Simulation summary

Formula & Space group & System & Method & Remark & Computed band gap [eV] \\
\hline
In$_{2}$GaAlSb$_{4}$ & Pm & -1.6% (100) biaxial strain & GGA-PBEsol & doubtful: the gap is so narrow that the bands may be crossed or inverted & 0.09 \\